[r2SCAN ΔSCF] monoclinic HfO2 [P21/c, No. 14], Ti at the Hf position adjacent to interstitial N (Ti_Hf–N_i), charge +3, atom: N with 3 O at 1.40 to 1.44 Å, 1 Ti at 2.29 Å and 2 Hf at 2.84 to 2.88 Å, part of the defect (remark: such values missed their lab check): core-level N 1s binding-energy shift (relative to N on O's site at charge -1) = 9.63 eV, initial-state part of the N 1s shift (relative to N on O's site at charge -1) = 9.03 eV, final-state (screening) part of the N 1s shift (relative to N on O's site at charge -1) = 0.60 eV
[r2SCAN ΔSCF on r2SCAN+rVV10 geometries] α-cristobalite SiO2(101) with 4.9 single silanols per nm², N atom (in a molecule with no bond to the surface; bonded to 2 H and Si; accepting an H bond from O, donating an H bond to O) of intact adsorbed SiMe3(NH2), coverage 0.61 per nm² (remark: not checked against measurements): core-level N 1s binding-energy shift (relative to N bonded to 2 H and Si in gaseous SiMe3(NH2)) = 0.27 eV, initial-state part of the N 1s shift (relative to N bonded to 2 H and Si in gaseous SiMe3(NH2)) = 1.15 eV, final-state (screening) part of the N 1s shift (relative to N bonded to 2 H and Si in gaseous SiMe3(NH2)) = -0.88 eV
[PBEsol ΔSCF on r2SCAN geometries] alpha-GaN, Ca at the Ga position adjacent to a Ga interstitial (Ca_Ga–Ga_i), charge +2, atom: N with 3 Ga at 1.87 to 1.96 Å and 1 Ca at 2.09 Å, 2.1 Å from the defect (remark: such values missed their lab check): core-level N 1s binding-energy shift (relative to the perfect crystal) = -0.18 eV
[r2SCAN ΔSCF on r2SCAN+rVV10 geometries] bare, distorted (100) surface of cubic TaN, N atom (bonded to 2 C and Si) of intact adsorbed SiH3(NiPr2), 0.65 nm⁻² coverage (remark: not checked against measurements; the thin slab distorts; the surface is metastable, as it has a lower form; the slab is probably too thin, so it may be 0.4 eV off; at best metastable, as a reacted form is lower; the hole is probably overscreened in this small cell): core-level N 1s binding-energy shift (relative to N bonded to 2 C and Si in gaseous SiH3(NiPr2), after adding the adsorbate-free surface's work function) = -1.26 eV, final-state (screening) part of the N 1s shift (relative to N bonded to 2 C and Si in gaseous SiH3(NiPr2), after adding the adsorbate-free surface's work function) = -2.24 eV
[r2SCAN ΔSCF on HSE06 geometries] coherent epitaxial film of Al0.25Ga0.75N on the (0001) surface of GaN, N atom (bonded to 4 Ga at 1.98 to 2.13 Å and 1 Al at 2.21 Å; 4.9 Å from the defect's centre; 1.2 Å into the Al0.25Ga0.75N from the interface at the Ga face (0001) of GaN) at an N vacancy (charge +3; 6.1 Å into the Al0.25Ga0.75N from the interface at the Ga face (0001) of GaN) in a stack (remark: atoms' shifts narrowly missed their lab check; one small model of the interface; the alloy is an ordered stand-in): core-level N 1s binding-energy shift (relative to the same atom without the defect) = 1.17 eV
[r2SCAN ΔSCF on r2SCAN+rVV10 geometries] clean AlN(10-10) surface, N atom (bonded to 2 C and Hf) of adsorbed HfCp(NMe2)3 (with a ligand detached from its metal), 0.59 nm⁻² coverage (remark: not checked against measurements; partly dissociated, with a bond stretched by over 18%; at best metastable, as a reacted form is lower): core-level N 1s binding-energy shift (relative to N bonded to 2 C and Hf in gaseous HfCp(NMe2)3, a mean over 3 such atoms) = 0.19 eV, initial-state part of the N 1s shift (relative to N bonded to 2 C and Hf in gaseous HfCp(NMe2)3, a mean over 3 such atoms) = 1.21 eV, final-state (screening) part of the N 1s shift (relative to N bonded to 2 C and Hf in gaseous HfCp(NMe2)3, a mean over 3 such atoms) = -1.02 eV
[PBEsol ΔSCF on r2SCAN+rVV10 geometries] bare, unpassivated (-111) surface of the monoclinic polymorph of ZrO2, N atom (in C12H29N3Ta; bonded to C and Ta, and to Zr of the surface) of reacted Ta(NtBu)(NEt2)3 (split into C12H29N3Ta (on O and Zr) and C4H10N (on Zr)), 0.56 nm⁻² coverage (remark: not checked against measurements; other products may be lower): core-level N 1s binding-energy shift (relative to N bonded to C and Ta in gaseous Ta(NtBu)(NEt2)3) = 0.58 eV
[PBEsol ΔSCF on r2SCAN+rVV10 geometries] β-Si3N4(0001) with 6.0 OH and 6.0 NH per nm², N atom (in C12H33N4Zr; bonded to 2 C and Zr; one of 3 alike) of reacted Zr(NEtMe)4 (turned into C12H33N4Zr (with H from the slab, on O)), coverage 0.67 per nm² (remark: not checked against measurements; the surface is metastable, as it has a lower form; other products may be lower): core-level N 1s binding-energy shift (relative to N bonded to 2 C and Zr in gaseous Zr(NEtMe)4) = 0.04 eV
[PBEsol ΔSCF on HSE06 geometries] Si2N2O on (001)-oriented Si, N atom (bonded to 3 Si at 1.76 to 1.78 Å; 2.4 Å from the defect's centre; 0.2 Å into the Si from the interface) at an O vacancy (charge 0; 0.5 Å into the amorphous Si2N2O from the interface) in a stack (remark: atoms' shifts narrowly missed their lab check; one small model of the interface; includes this model's interface dipole): core-level N 1s binding-energy shift (relative to the mean line inside the amorphous Si2N2O without the defect) = -0.35 eV, initial-state part of the N 1s shift (relative to the mean line inside the amorphous Si2N2O without the defect) = 0.45 eV, final-state (screening) part of the N 1s shift (relative to the mean line inside the amorphous Si2N2O without the defect) = -0.80 eV
[PBEsol ΔSCF on r2SCAN+rVV10 geometries] Si(100)-(2×1), with one F on each dimer atom, N atom (in C8H24N4Ta; bonded to 2 C and Ta; N-C 1.45 Å, N-Ta 2.00 Å; one of 2 alike) of reacted Ta(NMe2)5 (split into C8H24FN4Ta (with F from the slab, with no bond to the surface) and C2H6N (on Si)), coverage 0.85 per nm² (remark: not checked against measurements; other products may be lower): core-level N 1s binding-energy shift (relative to N bonded to 2 C and Ta in gaseous Ta(NMe2)5, a mean over 5 such atoms) = 0.75 eV
[r2SCAN ΔSCF on HSE06 geometries] Si3N4 on (001)-oriented Si, N atom (bonded to 3 Si at 1.71 to 1.83 Å; 3.1 Å from the defect's centre; 0.4 Å into the Si from the interface) at an N vacancy with added 2 F (charge +1; 0.2 Å into the Si from the interface) in a stack (remark: atoms' shifts narrowly missed their lab check; one small model of the interface): core-level N 1s binding-energy shift (relative to the same atom without the defect) = 0.54 eV
[PBEsol ΔSCF on r2SCAN+rVV10 geometries] bare W(110), N atom (in C2H5N; bonded to 2 C, and to 2 W of the surface) of the adsorbed product of the step NMe2* → MeN=CH2* + H* (earlier: NMe2 is adsorbed alone), coverage 0.88 per nm² (remark: not checked against measurements; the product may have lower forms): core-level N 1s binding-energy shift (relative to N bonded to H and 2 C in gaseous HNMe2, after adding the adsorbate-free surface's work function) = -1.22 eV
[PBEsol ΔSCF on r2SCAN geometries] zinc-blende InP [F-43m], N on P's site next to S on P's site, charge +1, atom: N with 4 In at 2.22 to 2.27 Å, part of the defect (remark: such values missed their lab check; one k-point can split like atoms by about 0.3 eV): core-level N 1s binding-energy shift (relative to N on P's site at charge 0) = 0.27 eV
[PBEsol ΔSCF on HSE06 geometries] SiO2 on Si3N4, N atom (bonded to 3 Si at 1.66 to 1.80 Å; 2.6 Å from the defect's centre; 4.0 Å into the amorphous Si3N4 from the interface) at interstitial O (charge -2; 3.2 Å into the amorphous Si3N4 from the interface) in a stack (remark: atoms' shifts narrowly missed their lab check; one small model of the interface; not converged with the cell's size): core-level N 1s binding-energy shift (relative to the mean line inside the amorphous Si3N4 without the defect) = -1.25 eV, initial-state part of the N 1s shift (relative to the mean line inside the amorphous Si3N4 without the defect) = -1.29 eV, final-state (screening) part of the N 1s shift (relative to the mean line inside the amorphous Si3N4 without the defect) = 0.04 eV
[r2SCAN ΔSCF on HSE06 geometries] nitrided SiO2/4H-SiC(11-20), N atom (bonded to 1 H at 1.03 Å and 3 Si at 1.83 to 1.90 Å; bonded to the added H; 0.8 Å into the 4H-SiC from the interface) at interstitial H (charge +1; at the interface) in a stack (remark: atoms' shifts narrowly missed their lab check; one small model of the interface): core-level N 1s binding-energy shift (relative to the same atom without the defect) = 2.88 eV
[r2SCAN ΔSCF on r2SCAN+rVV10 geometries] hydroxylated cubic bixbyite In2O3(111) (3.4 bridging OH/nm²), N atom (in C12H33HfN4; bonded to H, 2 C and Hf; donating an H bond to O) of reacted Hf(NEtMe)4 (turned into C12H33HfN4 (with H from the slab, on O)), 0.56 nm⁻² coverage (remark: not checked against measurements; other products may be lower): core-level N 1s binding-energy shift (relative to N bonded to 2 C and Hf in gaseous Hf(NEtMe)4) = 1.31 eV, initial-state part of the N 1s shift (relative to N bonded to 2 C and Hf in gaseous Hf(NEtMe)4) = 1.80 eV, final-state (screening) part of the N 1s shift (relative to N bonded to 2 C and Hf in gaseous Hf(NEtMe)4) = -0.49 eV
[r2SCAN ΔSCF on r2SCAN+rVV10 geometries] clean Cu(100) surface, N atom (in C6H16NSi; bonded to 2 C and Si) of reacted SiH3(NiPr2) (split into C6H16NSi (on Cu) and H (on Cu)), 0.99 nm⁻² coverage (remark: not checked against measurements; other products may be lower): core-level N 1s binding-energy shift (relative to N bonded to 2 C and Si in gaseous SiH3(NiPr2), after adding the adsorbate-free surface's work function) = -1.12 eV, initial-state part of the N 1s shift (relative to N bonded to 2 C and Si in gaseous SiH3(NiPr2), after adding the adsorbate-free surface's work function) = 1.07 eV, final-state (screening) part of the N 1s shift (relative to N bonded to 2 C and Si in gaseous SiH3(NiPr2), after adding the adsorbate-free surface's work function) = -2.19 eV
[r2SCAN ΔSCF on r2SCAN+rVV10 geometries] TiO2(001) (anatase, hydroxylated, terminal OH at 4.7 nm⁻²), N atom (in C6H18N3Zr; bonded to 2 C and Zr) of the adsorbed product of the step O-H* + Zr(NMe2)4 → O-Zr(NMe2)3* + HNMe2, 0.78 nm⁻² coverage (remark: not checked against measurements; the real surface's full reconstruction is left out; the product may have lower forms): core-level N 1s binding-energy shift (relative to N bonded to 2 C and Zr in gaseous Zr(NMe2)4) = 0.17 eV, initial-state part of the N 1s shift (relative to N bonded to 2 C and Zr in gaseous Zr(NMe2)4) = 1.28 eV, final-state (screening) part of the N 1s shift (relative to N bonded to 2 C and Zr in gaseous Zr(NMe2)4) = -1.11 eV
[r2SCAN ΔSCF on HSE06 geometries] Al2O3 on (0001) GaN, N atom (bonded to 3 Ga at 1.84 to 1.85 Å; 2.2 Å from the defect's centre; 6.3 Å into the GaN from the interface at the N face (000-1) of GaN) at a Ga vacancy (charge -2; spin moment 1 μB; 4.2 Å into the GaN from the interface at the N face (000-1) of GaN) in a stack (remark: atoms' shifts narrowly missed their lab check; one small model of the interface; the glass has partly ordered; the mean of any spin-split line): core-level N 1s binding-energy shift (relative to the same atom without the defect) = -2.07 eV
[PBEsol ΔSCF on r2SCAN+rVV10 geometries] Si0.5Ge0.5(100) with all dimers as OH–Si–Ge–H, alternating in orientation along the row, N atom (in C8H26N4Sn; bonded to H, 2 C and Sn; donating an H bond to O; N-C 1.46 Å, N-Sn 2.30 Å) of reacted Sn(NMe2)4 (turned into C8H26N4Sn (with H2 from the slab, on Ge)), 0.82 nm⁻² coverage (remark: not checked against measurements; one random arrangement of the alloy; other products may be lower): core-level N 1s binding-energy shift (relative to N bonded to 2 C and Sn in gaseous Sn(NMe2)4) = 0.34 eV
[PBEsol ΔSCF on r2SCAN+rVV10 geometries] OH-terminated β-Ga2O3(010) with 5.8 terminal and 5.8 bridging hydroxyls per nm², N atom (in C8H26HfN4; bonded to H, 2 C and Hf; donating an H bond to O; one of 2 alike) of reacted Hf(NMe2)4 (turned into C8H26HfN4 (with H2 from the slab, on O)), 0.73 nm⁻² coverage (remark: not checked against measurements; other products may be lower): core-level N 1s binding-energy shift (relative to N bonded to 2 C and Hf in gaseous Hf(NMe2)4) = 1.54 eV
[HSE06 ΔSCF on r2SCAN+rVV10 geometries] pristine surface of amorphous InGaZnO4, N atom (in C10H30N5Ta; bonded to 2 C and Ta; one of 3 alike) of reacted Ta(NMe2)5 (split into C8H24N4Ta (on Ga and O) and C2H6N (on Ga)), 0.86 nm⁻² coverage (remark: not checked against measurements; one small patch, and a learned potential made the glass; other products may be lower): core-level N 1s binding-energy shift (relative to N bonded to 2 C and Ta in gaseous Ta(NMe2)5, a mean over 5 such atoms) = 0.99 eV